With HSE06@PBE, we obtain for the (001) surface of CsGaS2-mC16 (C2/c) (5.5 Å film) a calculated band gap of 3.90 eV.
With revPBE+D3, we obtain for the (010) face of GaAlN2 (Cm) (6.3 Å film) an electron affinity of 3.33 eV.